First-principles data

* Zn<sub>9</sub>In<sub>3</sub>Ga<sub>2</sub> (Immm): DFT (r2SCAN) nearest neighbours (Zn–Zn) 2.55 Å, nearest neighbours (Zn–Ga) 2.63 Å, nearest neighbours (Zn–In) 2.97 Å
* ScHfPd<sub>2</sub> (P4/mmm): DFT (r2SCAN) nearest neighbours (Hf–Pd) 2.86 Å, nearest neighbours (Sc–Pd) 2.86 Å
* PtRh<sub>3</sub>Se<sub>8</sub> (C2/m): r²SCAN+rVV10 nearest neighbours (Rh–Se) 2.47 Å, nearest neighbours (Pt–Se) 2.50 Å
* RbK2SbF6 (R3): DFT (r2SCAN) nearest neighbours (Sb–F) 2.04 Å, nearest neighbours (K–F) 2.55 Å, nearest neighbours (Rb–F) 2.80 Å